Compound, Space group, Case, Method, Remark, Result
SrRhF6, R-3m, "(11-20) slab, 10.8 Å film", r2SCAN+D3(BJ), doubtful: the smearing may have much effect on the result, conduction band minimum below the vacuum level 7.69 eV
NbRuNiAl, F-43m, "(110) surface, 8.6 Å film", HSE06, -, density of states within about 0.2 eV of the Fermi energy 0.442 states/eV per atom
Sb6S4Te5, -, "Va_{Sb} (q = 0) center (site 5 of 6) in a sheet, 30-atom cell", MS0, doubtful, work function 5.16 eV
NaBa3P, P6_3/mmc, -, PET-OMat-S (machine-learned potential), -, mean atomic volume 55.1 A^3/atom
MgHfAl2, P4/mmm, "Cu substituting for Mg, 1 in 8", PET-OMat-S (machine-learned potential), -, substitution energy -0.30 eV
YMn2Ge2, I4/mmm, "(100) slab, 3.9 Å film", HSE06, doubtful, work function 4.03 eV
InSb2Se, -, "Se_{In} (q = 0) center in a sheet, 36-atom cell, from the pure elements", PET-OMAD-S (machine-learned potential), -, formation energy E_f 1.65 eV
Sr2SbBr, I41/amd, "(101) surface, 11.6 Å film", HSE06, -, calculated energy gap 1.78 eV